Simulation summary

Within r2SCAN meta-GGA, an O atom (bonded to 1 In, 1 Ga and 1 Zn; 3.46 Å from the defect) at interstitial H (charge +1; as a hydroxyl; nearest metals Zn at 2.3 Å, Zn at 2.4 Å, Zn at 2.5 Å, In at 2.5 Å and In at 2.7 Å) in amorphous InGaZnO4 (remark: not checked against measurements; a learned potential made the glass; without the cell's charged background, about 0.2 eV higher per unit of positive charge; with the core hole its sign may differ) is found to have an initial-state O 1s core-level binding energy shift relative to the O average in the defect-free film of -0.07 eV and a ΔE_B(O 1s, initial state) with respect to the same site in the defect-free cell of 0.01 eV.
As on Si's site next to B on Si's site in α-quartz SiO2 (space group P3221) (charge +1, spin 1/2, about C1 symmetry, nucleus: As with 4 O at 1.66 to 1.68 Å, part of the defect, 3.92 Å from the atom with the most spin) was studied in HSE06 hybrid DFT (remark: HSE06, which gave the structure, may spread the hole too far; the isotropic part lacks core polarization; in a test radical the isotropic part was over 25% off the all-electron value), where its smallest-magnitude principal value of the ⁷⁵As hyperfine tensor equals -7.89 MHz, its intermediate-magnitude principal value of the ⁷⁵As hyperfine tensor equals -7.95 MHz and its ⁷⁵As principal hyperfine coupling constant of largest magnitude equals -8.12 MHz.
CH2CHCHCH2 on Rh(211) (lateral cell area: 1.07 nm²) was studied in RPBE//rev-vdW-DF2 (remark: at best metastable in rev-vdW-DF2; a forced packing, past saturation), where its average E_ads at 4.7 adsorbates/nm², negative for exothermic adsorption equals 0.07 eV.
Within r²SCAN+rVV10, the reaction O-H* + Hf(MeCp)2Me(OMe) → O-Hf(MeCp)Me(OMe)* + MeCpH (first ligand exchange) on hydroxylated monoclinic HfO2(-111) surface with terminal and bridging OH densities of 2.3 and 2.3 nm⁻², respectively (lateral cell area of 1.31 nm²) (remark: crowded by its periodic images) is found to have a ZPE(TS) − ZPE(adsorbed state) of -0.09 eV and a change in the transition-state energy on including ZPE, versus separated reactants of -0.14 eV.
Within transition-state theory on optB88-vdW//r²SCAN+rVV10, the reaction Hf(MeCp)2Me(OMe) → Hf(MeCp)2(OMe)* + Me* (Hf(MeCp)2Me(OMe) = methoxo(methyl)bis(methylcyclopentadienyl)hafnium) on native oxide of tungsten, modeled as amorphous WO3 with 4.1 OH per nm² (at a gas pressure of 10 Pa, in a 1.46 nm² simulation cell) (remark: r2SCAN+rVV10 missed its lab check on sticking probabilities; a lower path may exist; one patch of a glass that a learned potential made; with estimated vibrations) is found to have a log10 of the surface reaction rate constant relative to the adsorbed state, k in s⁻¹, T = 250 °C of 0.1.
the gas-phase ion-pair formation e⁻ + SeH(tBu) → Se(tBu)⁺ + H⁻ + e⁻ was studied in CCSD(T)//ωB97X-D3(BJ) (remark: not checked against measurements), where its minimum energy thermochemically required for the reaction at 0 K equals 10.94 eV.
Ge (space group Fd-3m) (tensile loading in the [110] direction, uniaxial stress state) was studied in RPBE, where its σ_true at 1% tensile strain equals 1.05 GPa, its σ_true at 2.5% tensile strain equals 2.47 GPa, its σ_true at 5% tensile strain equals 4.59 GPa, its σ_true at 7.5% tensile strain equals 6.34 GPa, its σ_true at 10% tensile strain equals 7.66 GPa and its σ_true at 12.5% tensile strain equals 8.75 GPa.
Vacancy-mediated migration of Mn in WC (space group P-6m2) (substituting for W, as a complex with a vacant W site) was studied in r2SCAN meta-GGA (remark: this method missed its lab check), where its activation energy of diffusion at a fixed vacancy concentration equals 3.44 eV.
An O vacancy (charge +1) in amorphous Ga-Zn oxide (Ga:Zn = 2:1) was studied in HSE06 on r²SCAN geometries (remark: not checked against measurements; a learned potential made the glass; such forms are almost never the stable ones; some sites may ionize in a larger cell), where its standard deviation of the full EPR spectrum due to In, Ga and H hyperfine coupling, averaged over 24 sites equals 82.8 mT, its narrowest overall EPR linewidth (standard deviation) from In, Ga and H hyperfine interactions across 24 sites equals 28.6 mT, its square root of the second central moment of the full In, Ga and H EPR hyperfine pattern, maximum over 24 sites equals 137.9 mT and its 1σ spread over 24 sites in the rms width of the full EPR spectrum due to In, Ga and H hyperfine splittings equals 29.5 mT.
A self-supporting film (orientation (110), thickness 0.67 nm) of W (space group Im-3m) (thickness: 3 atomic layers, top-side adsorbate: ordered H at 7 atoms/nm², temperature: 300 K, transport direction: [001]) was studied in PBEsol on rescaled r²SCAN geometries (remark: not checked against measurements), where its ballistic conductance divided by width (G_b/W) equals 9.69 G₀/nm, its ballistic conductance normalised to cross-sectional area equals 1.12 ×10¹⁵ S/m², its ballistic conductance per unit area relative to bulk equals 1.13, its conductivity ratio σ/σ_bulk assuming equal, constant relaxation times equals 0.798 and its ballistic conductance relative to the clean film along the same crystal direction equals 0.780.
Within HSE06 on r²SCAN geometries, an In atom (neighbours O at 2.11, 2.12, 2.15, 2.20 and 2.58 Å; nearest metal Ga at 2.93 Å; 2.09 Å from the defect) at an O vacancy holding one H (charge 0; as H on metal; the missing O was bonded to 1 In and 2 Ga; nearest metals Ga at 1.9 Å, In at 2.1 Å, Ga at 2.1 Å, Ga at 3.1 Å and Ga at 3.6 Å) in non-crystalline In-Ga oxide of metal composition In:Ga = 1:5 (remark: not checked against measurements; a learned potential made the glass; this method's Ga and In couplings were 30 to 70% too small in two measured radicals; the isotropic part lacks core polarization; this form is never the stable one in HSE06) is found to have a ¹¹⁵In Fermi contact hyperfine coupling of 1709 MHz, a ¹¹⁵In HFCC (smallest-magnitude principal component) of 1654 MHz, an intermediate-magnitude principal value of the ¹¹⁵In hyperfine tensor of 1661 MHz and a ¹¹⁵In hyperfine coupling tensor principal component (largest in magnitude) of 1812 MHz.
Mo at the Rh(111)/β-Si3N4(0001) coincidence interface (1.56 nm² of interface per solute atom, surface cell ratio 25:3, relative rotation 30°, residual Si3N4 strain 2% / 2%) was studied in r2SCAN meta-GGA (remark: this method missed its lab check; an idealized interface, with no sites tried inside the Si3N4; the host has moments that may be an artifact), where its Rice-Wang strengthening energy per solute atom (positive = strengthening, negative = embrittling), solute remaining on the Rh surface equals -0.16 eV and its work of separation with solute minus that without, per area (solute on the Rh side of the fracture) equals -0.02 J m-2.
Within rev-vdW-DF2, the band of the Si-H stretch of SiH bonded to three Si (the lower in wavenumber of 2 such; one mode per cell) at the reacting site after the step Si-H* + SiMe3(NMe2) → Si-SiMe3* + HNMe2 on H-terminated Si(110) (one H per surface Si atom) (A_cell = 1.3 nm²) (remark: the product may have lower forms) is found to have a harmonic frequency ω of 2099 cm⁻¹.
Cu in an interstitial position in tetragonal ZrO2 was studied in DD-RSH-CAM, where its shortest Cu–O bond length, q = +3 equals 1.91 Å, its shortest Cu–O bond length, q = +2 equals 1.94 Å, its shortest Cu–O bond length, q = +1 equals 2.09 Å and its shortest Cu–O bond length, q = -1 equals 2.03 Å.
Within ωB97M-V//ωB97X-D3(BJ), the vapor-phase elimination of atomic Cl from IrFCl2 to give IrFCl (remark: not checked against measurements) is found to have a BDE at 0 K of 2.42 eV.
gaseous FeI2(CO)2 (name: dicarbonyldiiodoiron) was studied in ωB97M-V//ωB97X-D3(BJ) (remark: not checked against measurements; probably a little low, as the bonds to iodine come out too short), where its first VDE of the corresponding monoanion equals 3.30 eV.
Within r²SCAN+rVV10 on rescaled rev-vdW-DF2 geometries, F in place of one Mo atom 2.3 Å below the Mo/Si-terminated tetragonal MoSi2(110) surface (F relaxes off the site) (remark: the same calculation in rev-vdW-DF2 missed its lab check on pure metals) is found to have a substitution energy of F for Mo (F referenced to gas-phase HF minus ½ H2, Mo to solid Mo) of 4.29 eV and a segregation energy relative to the equivalent site 4.6 Å below the surface (negative if this site is favored) of -0.38 eV.
An O atom (bonded to 1 In, 1 Ga and 1 Zn at 1.88 to 2.04 Å) in a-In–Ga–Zn–O with cation ratio In:Ga:Zn = 2:2:1 (pristine, quenched model 6) was studied in r²SCAN with semicore states (remark: such values missed their lab check; a learned potential made the glass), where its nuclear quadrupole coupling constant C_Q of ¹⁷O equals 5.15 MHz.
a free-standing (101) film of 5 cation layers cut from tetragonal (P42/nmc) Hf0.5Zr0.5O2 (indexed on a 3.6 × 3.6 × 5.2 Å cell, Hf and Zr in alternate planes, at +1.5% biaxial strain, bare) was studied in one-shot HSE06 on r²SCAN+rVV10 orbitals and geometries (remark: not checked against measurements; it may have no barrier to the lower form; only metastable; the k-mesh can miss a band edge), where its χ (bulk CBM, P⁺ surface) equals 2.24 eV and its bulk-based EA of the negatively polarized surface equals 2.31 eV.
Within r²SCAN ΔSCF on r²SCAN+rVV10 geometries, a Cl atom (bonded to Mo) of intact adsorbed MoCl5 on bare Co(0001) surface (adsorption density 1.19 nm⁻²) (remark: its lab check passed, but had no case like this; at best metastable, as a reacted form is lower; a charge-transfer final state, so the main line may lie higher) is found to have a Cl 2p3/2 binding energy (referenced to the Fermi level, calibrated to one measured line) of 197.56 eV.
CH3CHCH2 adsorbed on Ru(10-11) was studied in rev-vdW-DF2 (remark: this method missed its lab check on binding energies), where its adsorption Gibbs free energy ΔG_ads(T, p) at T = 200 °C and p = 10 Pa, harmonic approximation equals -0.37 eV, its adsorption Gibbs free energy ΔG_ads(T, p) at T = 300 °C and p = 10 Pa, harmonic approximation equals -0.11 eV and its adsorption Gibbs free energy ΔG_ads(T, p) at T = 400 °C and p = 10 Pa, harmonic approximation equals 0.16 eV.
Within LAK on r²SCAN geometries, an O atom (bonded to 1 Ga and 3 Zn; 2.95 Å from the defect) at interstitial H (charge -1; as H on metal; nearest metals Zn at 1.6 Å, Zn at 1.9 Å, Ga at 2.2 Å, Ga at 3.0 Å and Ga at 3.1 Å) in amorphous Ga-Zn oxide (Ga:Zn = 1:1) (remark: such values missed their lab check; a learned potential made the glass; usually not the lowest form at this charge) is found to have a nuclear quadrupole coupling constant C_Q of ¹⁷O of -3.51 MHz.
Within HSE06 hybrid DFT, a substitutional N impurity at the O site in c-In2O3 (charge 0, spin 1/2, about C1 symmetry, nucleus: In with 1 N at 2.13 Å and 5 O at 2.17 to 2.25 Å, 2.13 Å from the atom with the most spin) (remark: the isotropic part lacks core polarization) is found to have an isotropic hyperfine coupling constant a_iso for ¹¹⁵In of -194 MHz and an axial hyperfine parameter b for indium-115 (with A∥ = a + 2b) of -1.72 MHz.
Within r²SCAN on r²SCAN+rVV10 geometries, a surface Mo atom (bonded to O and 10 Mo, and to N of the adsorbate; 1.1 Å below the adsorbate-free surface's top heavy atom) beside intact adsorbed imidazole on p(2×1)-O/Mo(110) (0.5 ML, threefold hollow) (adsorption density 0.89 nm⁻²) (remark: at best metastable, as a reacted form is lower) is found to have a ground-state q_Bader(Mo) of 0.47 e and a net Bader charge of the core-ionized molybdenum atom, core-hole charge included of 0.03 e.